Calculated properties

With LDA, we obtain for C16H22Br6F2N2Si (space group P-1) an atomic volume of 10.9 Å³ per atom.

Calculations on Co3CaSiGe3O12 (space group R-3) with LDA+U yield a CBM effective mass of 0.39 m_e.

Calculations on CrTaTi4C4 (space group P3m1) with HSE06 (remark: doubtful) yield a maximum spin magnetic moment on a single atom of 2.555 μB.

Calculations on Cu7Ni (space group I4/mmm) with GFN1-xTB (tight binding) yield a K_0 of 74 GPa.

Calculations on tin(IV) fluoride (SnF4) (space group C2/c) (at 4 GPa) with mBJ yield a CBM effective mass of 0.69 m_e.

Calculations on MnBaCO3F2 (space group P63/m) (spins ferromagnetic) with r2SCAN yield a maximum spin magnetic moment on a single atom of 4.310 μB.

Calculations on LaPtPdIn (space group P63mc) with PBEsol yield a theoretical E_gap of 0.00 eV.

Calculations on WTa3B4 (space group P-1) with r2SCAN yield an atomic volume of 11.0 Å³ per atom.

With PET-OMAD-S (machine-learned potential), we obtain for AuCsBr2 (space group P4/nmm) an atomic volume of 33.2 Å³ per atom.

With PBEsol, we obtain for Sn4Pb2Se5Te (space group P3m1) a formation energy of -0.45 eV atom⁻¹.

With OFR2, we obtain for SnPd5Te2 (space group I4/mmm) (+2% biaxial strain in the (001) plane, other dimensions held) an electronic DOS in a window of about ±0.2 eV centered on the Fermi energy of 0.473 states/eV per atom.

Calculations on SnWSr4O8 (space group P4/mmm) (+1.5% uniaxial strain along [100]) with EV93 yield a theoretical E_gap of 0.00 eV.

Calculations on WNbTi2C3 (space group Cm) (+1.2% biaxial strain in the (001) plane) with PET-MAD-S 1.6 (machine-learned potential) yield a total energy per atom referenced to zero strain of 4.323 meV/atom and an average in-plane normal stress (+ tensile, − compressive) of 4.971 GPa.

With M06-SX, we obtain for Ca3STe2 (space group P-3m1) an atomic volume of 29.5 Å³ per atom.

Calculations on Ga3NbHf4 (space group I4/mmm) (on the lattice of Ti4NbGa3) with PBEsol yield an optical reflectance for 589 nm light of 62.16 %, a n at 589 nm of 4.724, an optical constant k at λ = 589 nm of 4.144, a n at 193 nm of 1.481 and an optical constant k at λ = 193 nm of 2.267.

Calculations on Ce4Pt3Au (space group Pmm2) (on the lattice of La4Pt3Au) with HSE06 yield a net spin moment of 0.56 μB/atom.

Calculations on PdV5 (space group C2/m) (-0.75% biaxial strain in the (001) plane) with r2SCAN yield a unit-cell parameter a of 9.353 angstrom, a unit-cell parameter b of 3.020 angstrom, a lattice parameter c of 5.966 angstrom, a volumetric mass density of 7.497 g/cc, a mean nearest-neighbour (NN) spacing of 2.548 angstrom and a minimum first-shell coordination distance d_min of Pd of 2.636 angstrom.

Calculations on UKCsBr6 (space group F-43m) with r2SCAN yield a maximum spin magnetic moment on a single atom of 2.135 μB.

Calculations on Hf5BiN4 (space group C2/m) (on the lattice of ScHf5N4) with r2SCAN yield an electronic DOS in a window of about ±0.2 eV centered on the Fermi energy of 0.496 states/eV per atom.

With SCAN, we obtain for Ca4As2HBr (space group R-3m) an atomic volume of 25.4 Å³ per atom.

With SevenNet-0 (machine-learned potential), we obtain for NbTiO4 (space group C2/m) an atomic volume of 13.3 Å³ per atom.

With r2SCAN, we obtain for ZnRh4Zr2Y (space group R-3m) an electronic DOS in a window of about ±0.2 eV centered on the Fermi energy of 0.653 states/eV per atom.

Calculations on GeBi2Te4 (space group R3m) (R3m order with 30% unlike pairs) with r2SCAN+rVV10 (remark: doubtful: the gap is so narrow that the bands may be inverted) yield a CBM effective mass of 0.28 m_e.

With PET-OMAD-S (machine-learned potential), we obtain for PdZn4 (space group Immm) a formation energy of -0.27 eV atom⁻¹.

With MACE-MPA-0 (machine-learned potential), we obtain for Cs2Na2HfTe4 (space group C222) (remark: without LO-TO splitting) a highest-frequency Γ mode without LO–TO splitting of 223 cm⁻¹.

Calculations on CoAuMnGe (space group F-43m) with MACE-MPA-0 (machine-learned potential) (remark: without LO-TO splitting) yield a highest-frequency Γ mode without LO–TO splitting of 181 cm⁻¹.

Calculations on Hg3MgSr2 (space group Cm) with LDA yield a theoretical E_gap of 0.00 eV.

With PBEsol+DMFT, we obtain for Al4GaFe5 (space group P4/mmm) a maximum long-time d-shell magnetic moment in the paramagnetic phase of 0.621 μB, a largest instantaneous d-shell moment m_inst of 1.757 μB and a mass enhancement factor of 1.749.

With LDA, we obtain for YAu4Hg2 (space group I4/mmm) a formation energy of -0.35 eV atom⁻¹.

With HSE06, we obtain for TiZrSi (space group P-62m) a K_0 of 150 GPa.

With r2SCAN, we obtain for Al2Mn2La2C (space group C2/m) an avg. 1NN shell distance (Mn site) of 1.932 angstrom.

Calculations on Zn2Co3B2 (space group Cmmm) (no spin) with r2SCAN yield a theoretical E_gap of 0.00 eV.